Calculated properties

compound, symmetry, system, method, result, observed
PbCdSSe, Pmm2, -, revPBE, electronic density of states near the Fermi level (within about 0.2 eV) 0.044 states/eV per atom, -
rock-salt TiN, -, P = 12 GPa, revPBE, electronic density of states near the Fermi level (within about 0.2 eV) 0.410 states/eV per atom; mean carrier speed at the Fermi energy 7.216 10⁵ m/s; ħω_p (directional average) 7.841 eV; ρ0λ averaged over transport directions 5.942 10⁻¹⁶ Ω m², TiN (Fm-3m) at ambient pressure: plasma energy 7 eV
SiC, P6_3/mmc, -, LDA, electronic density of states near the Fermi level (within about 0.2 eV) 0.121 states/eV per atom; energy relative to the R3m phase 737.2 meV per atom, -
TiPtSTe3, -, "isolated sheet, -1.5% in-plane biaxial strain", r²SCAN+rVV10, electronic density of states near the Fermi level (within about 0.2 eV) 0.243 states/eV per atom, -